Within r²SCAN + spin-orbit coupling, Ni15Mn4Nb (P4/mmm) is found to have a spin magnetisation of 1.12 T.